According to DFT-r2SCAN, Y2Rh3Zn (R-3m) has an average interband ε₂ between 800 and 2500 nm of 41. According to DFT-r2SCAN, Ti4AgSi4 (C2/m) has an average interband ε₂ between 800 and 2500 nm of 37. At the DFT-r2SCAN level, BCoMn (Fmmm) shows an average interband ε₂ between 800 and 2500 nm of 39. According to DFT-r2SCAN, GeNiY (Pnma) has an average interband ε₂ between 800 and 2500 nm of 18. According to DFT-r2SCAN, C<sub>2</sub>Ga<sub>2</sub>MnTa<sub>3</sub> (P3m1) has an average interband ε₂ between 800 and 2500 nm of 32. According to DFT-r2SCAN, Pt3Cu2In (Cmmm) has an average interband ε₂ between 800 and 2500 nm of 21. According to DFT-r2SCAN, Sr3Pd2Sn4 (C2/m) has an average interband ε₂ between 800 and 2500 nm of 16. At the DFT-r2SCAN level, AlCr<sub>2</sub>Mn (P4mm) shows an average interband ε₂ between 800 and 2500 nm of 20. According to DFT-r2SCAN, AlC<sub>2</sub>GaMn<sub>4</sub> (P-6m2) has an average interband ε₂ between 800 and 2500 nm of 29. At the DFT-r2SCAN level, Ag<sub>8</sub>Au<sub>2</sub>Sn (C2/m) shows an average interband ε₂ between 800 and 2500 nm of 44. At the r2SCAN+rVV10 level, SnTaTe2 (P63/mmc) shows an average interband ε₂ between 800 and 2500 nm of 17. At the DFT-r2SCAN level, Co<sub>2</sub>MgSc<sub>3</sub> (P4/mmm) shows an average interband ε₂ between 800 and 2500 nm of 22. According to DFT-r2SCAN, Al<sub>3</sub>HfIr<sub>2</sub>NiSc<sub>2</sub> (Amm2) has an average interband ε₂ between 800 and 2500 nm of 35. At the DFT-r2SCAN level, GeO<sub>2</sub>Y<sub>3</sub> (Immm) shows an average interband ε₂ between 800 and 2500 nm of 12. At the DFT-r2SCAN level, Ag12Ga3Sn (P4/mmm) shows an average interband ε₂ between 800 and 2500 nm of 32. According to DFT-r2SCAN, Hf3Ru4Ga (R-3m) has an average interband ε₂ between 800 and 2500 nm of 16.